| formula | case | functional | remark | centroid of the O K-edge X-ray absorption spectrum from 528 to 548 eV, broadened by 1 eV, aligned to the experimental peak of ZnO and averaged over the 4 O sites coordinated by 1 In and 1 Ga [eV] | O K-edge XAS centroid (528–548 eV, 1 eV broadening, calibrated to the measured ZnO peak, averaged over the 3 O sites bonded to 1 In, 1 Ga and 1 Zn) [eV] | E_onset(defect) − E_onset(defect-free) for the O K edge of the same atom, averaged over 37 sites [eV] | shift in the O K-edge onset energy relative to the same atom in the defect-free structure, lowest value among 37 sites [eV] | defect-induced shift of the O K-edge XAS onset for the same atom (highest of 37 sites) [eV] | 1σ width of the distribution of O K-edge absorption onset shifts over 37 sites [eV] |
|---|---|---|---|---|---|---|---|---|---|
| amorphous InGaZnO4 of low density (5.53 g/cm³) | hydroxyl's O at interstitial H (charge +1) | LAK with a full core hole on r2SCAN geometries | such values missed their lab check; a learned potential made the glass; some sites aren't minima in HSE06; some sites include a lasting rearrangement of the glass | 539.42 | 539.54 | 1.78 | 0.89 | 2.66 | 0.40 |